HSE06 ΔSCF on r2SCAN+rVV10 geometries run on (101) face of alpha-cristobalite SiO2 carrying 4.9 hydroxyls per square nanometre as single silanols, C atom (in C6H21HfN3O4Ta; bonded to 3 H and N; one of 6 alike) of the adsorbed product of the step Ta-O-H* + Hf(NMe2)4 → Ta-O-Hf(NMe2)3* + HNMe2 (earlier: TaCl5 binds at O-H and loses Cl as HCl, then H2O replaces the grafted group's Cl with OH, releasing HCl (four times)), coverage 0.61 per nm² (remark: its lab check passed, but had no case like this; the product may have lower forms) finished: BE(C 1s) relative to E_vac of the surface prior to adsorption (single-line experimental calibration) = 290.63 eV
PBEsol run on Al2 cluster adsorbed on the clean (-111) surface of monoclinic HfO2, lowest form found, unreacted with the surface (remark: the same calculation in r2SCAN+rVV10 missed its lab check) finished: energy per atom relative to the bulk metal = 1.25 eV, mean adsorption energy per atom relative to free atoms (positive = exothermic) = 2.56 eV
DLPNO-CCSD(T)/CBS//B3LYP-D4 plus ωB97M-V/SMD solvation run on the aqueous cleavage of the Si-O bond of Si(OH)3-OSiH3 (a cluster model of SiO2) by water, 2 further explicit waters, in pure water, an alternative to the lowest path found, associative path (remark: this method missed its lab check) finished: free energy of activation ΔG_act (25 °C, max. rise from reactants or any prior minimum) = 109.0 kJ/mol
HSE06//r2SCAN+rVV10 run on bare MgO(100) (remark: a thin slab's edges, which may be those of its other face) finished: VBM vs. vacuum = -6.10 eV, EC relative to E_vac = -1.22 eV
r2SCAN+rVV10 run on bare Cu(111), reaction RuO4 → RuO3* + O* at a full inhibitor layer of pivalic acid (bound by tBuCOOH → C5H9O2* + ½ H2; 3.4 per nm²), less one molecule per cell,, 1.48 nm² cell (remark: the inhibitors move aside, over an unknown barrier) finished: reacting Ru-O distance at the transition state = 2.40 angstrom, reacting Ru-Cu distance at the transition state = 2.76 angstrom, reacting O-Cu distance at the transition state = 1.94 angstrom
PBE0-D3(BJ) run on gaseous Si(OMe)3(dmp), dmp: 3-dimethylaminopropyl finished: permanent dipole moment = 0.36 D, HOMO energy, E_HOMO = -6.11 eV, calculated E_gap (HOMO-LUMO) = 5.91 eV, zero-point vibrational correction = 780.1 kJ/mol, standard molar entropy at 298 K = 573 J/(mol K), strongest IR band position (harmonic) = 1215 1/cm
HSE06 run on ordered Ga0.125Al0.875N in Cm, monoclinic, Mo in an interstitial position, an ordered alloy (remark: a lower state may be missing; less sure for a partly filled d or f shell; the host's gap may be too narrow; this method missed its lab check) finished: E(+3/+2) - E_VBM = 1.77 eV, E_CBM - E(+3/+2) = 3.46 eV, E(+2/+1) - E_VBM = 2.66 eV, E_CBM - E(+2/+1) = 2.57 eV, E(+1/0) - E_VBM = 3.68 eV, E_CBM - E(+1/0) = 1.55 eV
LDA run on wurtzite AlN with 8.33% Lu on the cation sublattice, (0001) film at +2% biaxial strain, one quasi-random Al44Lu4N48 cell (remark: the same calculation in r2SCAN+rVV10 missed its lab check) finished: ε∞ perpendicular to c = 4.76, electronic dielectric constant along [0001] = 4.96